Calculated properties

At the GGA-PBEsol level, B5Al3N8 (P3m1) shows an electron effective mass m* of 0.57 m₀. At the r²SCAN level, MnFe2Pd4Pt5 (Pmm2) shows a magnetic moment per atom of 1.17 μ_B/atom.